DFT results

Task: estimate the r²SCAN result for Zr in the symmetric tilt Σ3(112)/[11̄0] GB of fcc Rh (one solute atom per 0.71 nm²) (remark: not checked against measurements).
Answer: solute energy at the most stable free-surface site on either side of the fracture, relative to substitutional solution in bulk Rh (negative = segregates) -0.52 eV